Computed values

formula, space group, functional, result
K2YbP4O12, "I-4, #82", HSE, calculated Eg (direct) 2.46 eV; calculated Eg (with SOC) 1.83 eV; calculated direct band gap with SOC 1.83 eV
CsTl2CdCl5, "I4/mcm, #140", r²SCAN+rVV10, calculated Eg (direct) 3.14 eV; calculated Eg (with SOC) 3.05 eV